{"formula": "the reaction O2* → 2 O* on W(110)", "xc": "rev-vdW-DF2", "remark": "this method missed its lab check; it probably has a faster way to split; the saddle is mainly another motion than the bond's breaking", "activation barrier from the adsorbed reactant [eV]": 0.11, "energy of the transition state relative to the gas-phase reactant [eV]": -1.51}
{"formula": "2H-AlN", "case": "Ge_N center, total spin moment of 2 μB in the +3 charge state and 3 μB in the +2 charge state", "xc": "r2SCAN", "remark": "one charge is never the lowest (negative U); a lower electronic state was found; such energies were too low in their lab check", "vertical emission energy if radiative (electron capture at charge +3) [eV]": 2.04, "vertical photoionization energy (hole release from charge +3) [eV]": 2.86}
{"formula": "H diffusion along the Σ7 (321)[-111] symmetric tilt grain boundary in fcc Rh", "xc": "RPBE", "remark": "the same calculation in r2SCAN missed its lab check", "energy of the substitutional H above the most stable state of H there [eV]": 0.73, "energy of the interstitial H above the most stable state of H there [eV]": 0.00}
{"formula": "Ga3Ni2", "sg": "P-3m1", "case": "r2SCAN lattice parameters and atomic positions", "xc": "LAK + Boltzmann transport with a constant relaxation time", "remark": "the same calculation in r2SCAN missed its lab check on Hall coefficients for a constant mean free path", "ordinary weak-field Hall coefficient at 295 K (negative if electron-like) (field along a) [×10⁻¹⁰ m³/C]": 2.81, "ordinary weak-field Hall coefficient at 295 K (negative if electron-like) (field along c) [×10⁻¹⁰ m³/C]": 3.97, "ordinary weak-field Hall coefficient at 295 K (negative if electron-like) (averaged over directions) [×10⁻¹⁰ m³/C]": 3.20}